Simulation summary

low-density a-InGaZnO4 (ρ = 4.75 g/cm³), In atom (neighbours O at 2.07, 2.08, 2.15, 2.18 and 2.36 Å; nearest metal Zn at 3.04 Å; 2.5 Å from the defect) at an O vacancy (charge +1; the missing O was bonded to 2 In and 1 Zn; nearest metals In at 2.0 Å, In at 2.5 Å, Zn at 2.7 Å, Ga at 3.3 Å and In at 3.6 Å) | LAK on r2SCAN geometries (remark: not checked against measurements; a learned potential made the glass; the isotropic part lacks core polarization; this form is never the stable one in HSE06) | isotropic part of the ¹¹⁵In hyperfine tensor: -9.7 MHz | principal hyperfine parameter A_ii of ¹¹⁵In (smallest in magnitude): -3.1 MHz | second-strongest principal hyperfine coupling to the indium-115 nucleus: -12.5 MHz | ¹¹⁵In HFCC (largest-magnitude principal component): -13.6 MHz